crystal & symmetry & theory & lowest zone-center optical phonon frequency (negative if imaginary) [cm^-1] \\
\hline
barium fluosilicate & R-3m, No. 166 & r2SCAN & -26.24 \\